DFT results

Within r2SCAN, an O atom (of a hydroxyl; neighbours Zn at 2.16 Å (which has 5 O), In at 2.20 Å (6 O), In at 2.26 Å (6 O); H at 0.977 Å; 0.98 Å from the defect) at interstitial H (charge +1; as a hydroxyl; nearest metals Zn at 2.5 Å, Zn at 2.5 Å, In at 2.6 Å, Zn at 2.7 Å and In at 2.7 Å) in amorphous In-Ga-Zn-O (In:Ga:Zn = 1:1:4) (remark: such values missed their lab check; a learned potential made the glass; includes a lasting rearrangement of the glass) is found to have a nuclear quadrupole coupling constant C_Q of ¹⁷O of -5.63 MHz and an asymmetry parameter η of the electric field gradient tensor of 0.55. An In atom (bonded to 5 O; 3.18 Å from the defect) at an O vacancy holding two H (charge 0; as two H on metals; the missing O was bonded to 2 In and 1 Ga; nearest metals Ga at 1.8 Å, In at 2.3 Å, Zn at 2.8 Å, In at 2.9 Å and Zn at 3.5 Å) in a-InGaZnO4 cooled at a rate of 270 × 10¹² K/s was studied in r2SCAN (remark: not checked against measurements; a learned potential made the glass; includes a lasting rearrangement of the glass; with the core hole its sign may differ), where its ΔE_B(In 1s, initial state) with respect to the pristine-film In average equals -0.18 eV and its ΔE_B(In 1s, initial state) with respect to the same site in the defect-free cell equals -0.08 eV. A Si atom (in C3H7Cl2Si; bonded to C and 2 Cl, and to 2 O of the surface) of reacted Si(nPr)Cl3 (split into C3H7Cl2Si (on O and Zr) and Cl (on Zr)) on hydroxylated (-111) face of monoclinic-phase ZrO2 bearing 4.5 bridging OH groups per square nanometer (at a coverage of 0.75/nm²) was studied in r²SCAN ΔSCF on r²SCAN+rVV10 geometries (remark: its lab check passed, but had no case like this; other products may be lower), where its Si 2p3/2 binding energy (referenced to the vacuum level of the adsorbate-free surface, calibrated to one measured line) equals 107.27 eV. gaseous Ti(NH2)3 (name: triamidotitanium) was studied in binary-encounter-Bethe (BEB) theory on Hartree-Fock orbitals with an ωB97M-V threshold (remark: not checked against measurements; Hartree-Fock's electronic state may differ from DFT's; may be too high, from the shift of the highest orbital), where its maximum total electron ionization cross section σ_max equals 13.4 Å² and its electron impact energy at maximum σ_ion equals 71 eV.